According to r²SCAN+rVV10 with HSE06 band edges, P4/nmm TaMoN(001) on P2/c ScNbO4(010), fit 2 (remark: this method failed a lab check: a barrier's change between two metals on one substrate) has a Schottky barrier Φ_n of 0.597 eV and a Schottky barrier Φ_p of 4.54 eV. At the r²SCAN+rVV10 with HSE06 band edges level, aluminum fluoride (11−20) covered by scandium trialuminide (111) shows a Schottky barrier Φ_n of 1.83 eV. According to r²SCAN+rVV10 with HSE06 band edges, the PtSn (10-10) (P63/mmc)/zinc cyanamide (110) (I-42d) interface (remark: this method failed a lab check: a barrier's change between two metals on one substrate) has a Schottky barrier Φ_n of 2.82 eV and a Schottky barrier Φ_p of 2.10 eV. At the r²SCAN+rVV10 with HSE06 band edges level, 1L tungsten diselenide/dicalcium nitride (remark: this method failed a lab check: a barrier's change between two contacts, against spectra) shows a Schottky barrier Φ_n of 0.633 eV and a Schottky barrier Φ_p of 1.12 eV.